Computed values

| Formula | Theory | Remark | Result |
|---|---|---|---|
| hexagonal CaAgP (10-10)/cubic AlAs (111)A interface | r2SCAN+rVV10 | - | work of separation 1.63 J/m²; shortest distance across 2.33 Å |
| Pm-3m RuAl(110) on I-42m Zr3GeO8(001) | r2SCAN+rVV10 | this method failed a lab check: work of separation | work of separation 1.86 J/m² |
| cubic CsBr (110)/cubic InAs (110) interface, lattice match 2 | r2SCAN+rVV10 | - | work of separation 0.245 J/m²; shortest distance across 2.81 Å; interface dipole -1.30 eV |
| P63/mmc Zr2InN(0001) on I4/mcm Ba3SiO5(110) | r2SCAN+rVV10 | this method failed a lab check: work of separation | work of separation 1.68 J/m² |
| R-3m PdCoO2(01-12) on Fm-3m CaO(100), fit 2 | r2SCAN+rVV10 | this method failed a lab check: work of separation | work of separation 0.709 J/m² |
| double-layer GeBi2Te4 | r2SCAN+rVV10 | this method failed a lab check: work of separation | work of separation 0.311 J/m² |
| orthorhombic LaAsTe (100)/rhombohedral InSe (0001) interface | r2SCAN+rVV10 | - | work of separation 0.518 J/m²; shortest distance across 3.21 Å; interface dipole -1.88 eV |
| P63/mmc Ta4AlC3(0001) on P63/mmc PtSn(10-10) | r2SCAN+rVV10 | - | work of separation 2.97 J/m²; shortest distance across 2.67 Å; contact potential 0.379 eV |